Calculations on an O atom (bonded to 1 In, 1 Ga and 2 Zn; 2.81 Å from the defect) at an O vacancy holding one H (charge -1; as H on metal; the missing O was bonded to 1 In and 3 Zn; nearest metals In at 1.4 Å, Zn at 2.2 Å, Zn at 2.4 Å, Zn at 3.0 Å and In at 3.2 Å) in InGaZnO₄ in the amorphous phase with LAK on r2SCAN geometries (remark: such values missed their lab check; a learned potential made the glass; metals trap two of the electrons, and in HSE06 such forms are almost never as stable as charge +1; includes a lasting rearrangement of the glass) yield a NQCC C_Q for ¹⁷O of -3.09 MHz.
Calculations on interstitial B in quartz (silica) [P3₂21, No. 154] (charge +3, C2 symmetry) with DFT-r2SCAN yield an average distance between the defect B atom and 4 neighboring O atoms of 1.514 Å and a net spin magnetic moment of 0 μB.